compound  space group  case  theory  result
ZrAs3  P21/m  no spin  r2SCAN+D4  density 6.55 g/cm3; density of states at the Fermi energy 0.155 per eV per atom
wolframite-type MgMoO4  -  -  r2SCAN+rVV10  density 4.73 g/cm3; energy above the convex hull of competing phases -76 meV/atom; atomisation energy per atom 5.73 eV per atom
CsBa11Th4Au24Zn8  No. 183  -  r2SCAN meta-GGA  density 9.97 g/cm3; energy above the convex hull of competing phases 22 meV/atom; atomisation energy per atom 3.61 eV per atom; density of states at the Fermi energy 0.61 per eV per atom
Na2SrTeI2  No. 129  -  r2SCAN+rVV10  density 4.11 g/cm3; energy above the convex hull of competing phases 17 meV/atom; atomisation energy per atom 3.24 eV per atom